SiH3 adsorbed on Si-terminated PtSi(011) (axes b < a < c) precovered with 6.3 Cl per nm², cell cross-section 1.58 nm^2
functional: rev-vdW-DF2
remark: the surface itself rearranges
d_min(Si–Pt), adsorbate Si to surface Pt: 2.46 Å
longest Si-H bond length in the adsorbate: 1.49 Å